Computed values

We ran r²SCAN on an isolated Cu solute atom in titanium diboride (I4_1/amd) and found that its heat of solution of Cu is 2.25 eV, its heat of solution of Cu at saturation is 2.29 eV, its change of volume by one atom of Cu is 9.3 Å³ and its excess of the heat at saturation over that from the element is 0.04 eV. We ran r²SCAN on an isolated Cu solute atom in TaW3 (Cmcm) and found that its heat of solution of Cu is 1.96 eV, its heat of solution of Cu at saturation is 1.96 eV and its change of volume by one atom of Cu is -4.4 Å³. We ran r²SCAN on an isolated Cu solute atom in Sc3Zr2CN4 (R-3m) and found that its heat of solution of Cu is 2.97 eV, its heat of solution of Cu at saturation is 3.05 eV, its change of volume by one atom of Cu is 9.0 Å³ and its excess of the heat at saturation over that from the element is 0.08 eV. When an isolated Cu solute atom in ScTi4N4 (C2/m) is calculated with r²SCAN, the heat of solution of Cu is 2.73 eV, the heat of solution of Cu at saturation is 2.81 eV, the change of volume by one atom of Cu is 0.8 Å³ and the excess of the heat at saturation over that from the element is 0.07 eV. When an isolated Cu solute atom in Zr2Ta2C3N (R-3m) is calculated with r²SCAN, the heat of solution of Cu is 2.06 eV, the heat of solution of Cu at saturation is 2.06 eV, the change of volume by one atom of Cu is -1.2 Å³ and the excess of the heat at saturation over that from the element is 0.00 eV. We ran r²SCAN on an isolated Cu solute atom in TiCoAs (Pnma) and found that its heat of solution of Cu is 0.70 eV, its heat of solution of Cu at saturation is 0.70 eV, its change of volume by one atom of Cu is 3.0 Å³ and its excess of the heat at saturation over that from the element is 0.00 eV. We ran r²SCAN on an isolated Cu solute atom in MnFeCo6 (Amm2) and found that its heat of solution of Cu is 0.32 eV, its heat of solution of Cu at saturation is 0.32 eV, its change of volume by one atom of Cu is -0.1 Å³ and its excess of the heat at saturation over that from the element is 0.00 eV. When a dilute Cu solute in Sc3HfZrCN4 (P63mc) is calculated with r²SCAN, the heat of solution of Cu is 2.03 eV, the heat of solution of Cu at saturation is 2.11 eV, the change of volume by one atom of Cu is 8.1 Å³ and the excess of the heat at saturation over that from the element is 0.07 eV. We ran r²SCAN on a dilute Cu solute in UB2 (P6/mmm) and found that its heat of solution of Cu is 2.60 eV, its heat of solution of Cu at saturation is 2.60 eV, its change of volume by one atom of Cu is 10.1 Å³ and its excess of the heat at saturation over that from the element is 0.00 eV.